Sr6BiFe(BO3)6 (R-3) by r2SCAN+U => energy above hull 0.0 meV/atom, density 4.73 g/cm³, formation energy with spin-orbit coupling -2.862 eV/atom
In2S3 (indium sulfide) (Cm) by r2SCAN+rVV10 => layer spacing in the crystal 9.01 Å, shortest contact between layers 3.66 Å
perovskite-type YRh3B (100) (Pm-3m), top layer YRh, then Rh2B and, on the other side, top layer Rh2B, then YRh by r2SCAN meta-GGA => mean surface energy 2.20 J/m², mean tensile surface stress averaged over directions 1.7 N/m
melilite-type Sr2ZnGe2O7 (100), top layer O, then Sr, from the bulk band edges by HSE06 hybrid DFT => ionization potential 8.27 eV